Q: What does r2SCAN+rVV10 give for RbNaTiBr6 [P312, No. 149]?
A: The formation energy relative to the convex hull is 68 meV atom⁻¹, the cohesive energy per atom is 3.31 eV/atom and the mass per unit volume is 3.39 g cm⁻³.